Computed values

Calculations on an O atom (bonded to 1 In and 3 Zn; 3.53 Å from the defect) at an O vacancy (charge 0; the missing O was bonded to 1 In and 3 Zn; nearest metals Zn at 1.5 Å, Zn at 1.5 Å, In at 2.1 Å, Zn at 2.5 Å and Zn at 3.0 Å) in amorphous ternary oxide containing indium and zinc in a mole ratio of 1 to 3 with HSE06 on r²SCAN geometries (remark: such values missed their lab check; a learned potential made the glass; it may ionize in a larger cell) yield a quadrupole coupling C_Q of ¹⁷O of 4.01 MHz.

Calculations on the reaction HI* + O* → OH* + I* on Al/Cu-terminated η2-CuAl(001) (axes b < c < a) with rev-vdW-DF2 (remark: not checked against measurements) yield a reaction energy (each species adsorbed separately) of -1.68 eV.

Calculations on dissolved Be in MoP (P-6m2) (rich limits set by the pure elements or spontaneous vacancies, ignoring other compounds) with optB86b-vdW on r²SCAN geometries (remark: the same calculation in r2SCAN missed its lab check; this route is in doubt) yield an equilibrium activation energy of diffusion by Mo vacancies, from its most stable site (Mo-rich) of 8.28 eV and an equilibrium activation energy of diffusion by Mo vacancies, from its most stable site (P-rich) of 4.45 eV.

Calculations on a tungsten vacancy near the interface of amorphous HfO2 on monolayer WS2 (3.1 Å into monolayer WS2 from interface 2, site bonded to 6 S) with HISS (remark: one site in one model; includes a wider rearrangement of the stack; not converged with the cell's size; the same calculation in HSE06 missed its lab check) yield a transition level above valence band of monolayer WS2 (+3/+2) of 0.40 eV.

With RPBE//rev-vdW-DF2, we obtain for HCOOH* → COOH* + H* on Ir(111) precovered with 2.9 CH2CHCH2/nm² (lateral cell area: 1.03 nm²) (remark: not checked against measurements) a reaction energy (each species adsorbed separately) of -0.38 eV.

Calculations on an Ag substitutional on Ga in gallium(III) arsenide (GaAs) (spin magnetic moments of 2 and 1 μB in charge states 0 and -1, respectively) with HSE06 hybrid DFT (remark: such barriers missed their lab check, and real ones can be far lower) yield a Marcus capture barrier (electron capture at charge 0) of 2.34 eV and a Marcus capture barrier (hole capture at charge -1) of 0.12 eV.

Calculations on Ge on Mg's site in MgO (Fm-3m) (charge +1, spin 1/2, about Oh symmetry, nucleus: Mg with 6 O at 2.07 to 2.15 Å, 4.24 Å from the atom with the most spin, mean of 6 alike) with DD-PBE0 on HSE06 geometries (remark: this charge is never the stable one) yield a quadrupole coupling eQVzz/h of ²⁵Mg of 1.92 MHz and a net spin on the atom (in its Voronoi cell) of 0.008 electrons.

Calculations on a C–vacancy defect pair (C(N)–V(N)) in beta-trisilicon tetranitride (3-fold Si-coordinated N site (mean distance 1.73 Å) and 3-fold Si-coordinated N site (mean distance 1.74 Å), total magnetic moment 0 μB for q = 0 and 1 μB for q = -1) with HISS (remark: such values missed their lab check) yield a vertical emission energy if radiative (electron capture at charge 0) of 0.78 eV, a vertical photoionization energy (electron release from charge -1) of 3.82 eV, a vertical emission energy if radiative (hole capture at charge -1) of 2.81 eV and a vertical photoionization energy (hole release from charge 0) of 5.85 eV.

Calculations on a N–N defect pair (N(O)–N(O)) in hafnium dioxide (HfO2) (Pca21, orthorhombic) (charge +1, spin 1/2, on the O site with 3 Hf at a mean 2.10 Å and the O site with 3 Hf at a mean 2.10 Å, about C1 symmetry, nucleus: Hf with 6 O at 2.04 to 2.25 Å and 1 N at 2.35 Å, 3.2 Å from the atom with the most spin) with PBEsol on HSE06 geometries (remark: the electron may be partly the host's own; the isotropic part lacks core polarization) yield an isotropic ¹⁷⁷Hf hyperfine coupling a of 79.4 MHz and an axial ¹⁷⁷Hf hyperfine coupling b (A∥ = a + 2b) of 5.83 MHz.

With r2SCAN meta-GGA, we obtain for the (0001) facet of hafnium diboride (HfB2) (P6/mmm, hexagonal) (AlB2-type, 17.4 Å thick slab, relaxed (1×1) surface cell, cleaved between atomic layers 1.74 Å apart, opposite faces B- and Hf-terminated, Hf atom 1.62 Å below the topmost atom of the B-terminated face) (remark: r2SCAN probably overstates the clean faces' magnetism) an outward displacement from the bulk site of 0.04 Å, a lateral displacement from the bulk site of 0.00 Å, a Bader charge of 1.72 e, a shortest Hf-B distance of 2.427 Å and an atomic magnetic moment of 0.00 μB.

Calculations on dissolved Cr in zirconium disilicide (ZrSi2) (Cmcm, orthorhombic) (element-rich limits at μi = μi(pure element) or where a vacancy formation energy reaches zero, other compounds neglected) with optB86b-vdW on r²SCAN geometries (remark: the same calculation in r2SCAN missed its lab check; may not be converged with the cell's size; this route is in doubt) yield an equilibrium activation energy of diffusion by Zr vacancies, from its most stable site (Zr-rich) of 9.84 eV and an equilibrium activation energy of diffusion by Zr vacancies, from its most stable site (Si-rich) of 5.82 eV.

Calculations on the etch reaction ScF3(s) + iPrOH(g) → ScF2(OiPr)(g) + HF(g) of bulk solid ScF3 (Pm-3m) with rev-vdW-DF2//r²SCAN+rVV10 (remark: only r2SCAN+rVV10 has a lab check's verdict) yield an overall reaction energy per atom removed of 3.73 eV.

Calculations on substitutional defect Al_Se in an unsupported 1T-PtSe2 sheet one monolayer thick with HSE06 hybrid DFT (remark: depends on the cell's size; a hybrid suits the metal reservoir poorly; not checked against measurements) yield a formation energy when neutral (from fcc Al and solid Se) of 1.01 eV.

Calculations on a free-standing 1.15 nm diameter [100] nanowire of Al3Hf (I4/mmm) (D022 structure, 24 atoms per repeat, as Al18Hf6) with r2SCAN meta-GGA (remark: partly reconstructed from the ideal cut) yield a density of states at the Fermi level of 0.491 states/(eV atom).

With r2SCAN meta-GGA, we obtain for a free-standing 0.93 nm thick (0001) film of titanium (Ti) (P63/mmc, hexagonal) (thickness of 4 atomic planes) (remark: the relaxation wasn't fully converged; magnetic here, unlike the bulk, perhaps spuriously) a relaxed interlayer spacing (layers 1 and 2 from the top) of 2.186 Å, a relaxed interlayer spacing (layers 2 and 3 from the top) of 2.475 Å and a relaxed interlayer spacing (layers 3 and 4 from the top) of 2.186 Å.

With r²SCAN on HSE06 geometries, we obtain for a Ge–La defect pair (Ge(Zr)–La(Zr)) in monoclinic zirconium oxide (charge 0, spin 1/2, about C1 symmetry, nucleus: Ge with 6 O at 1.87 to 2.03 Å, part of the defect, 2.92 Å from the atom with the most spin) (remark: a lower, rearranged state exists; the isotropic part lacks core polarization) an isotropic ⁷³Ge hyperfine coupling a of 5.36 MHz and an axial ⁷³Ge hyperfine coupling b (A∥ = a + 2b) of 0.19 MHz.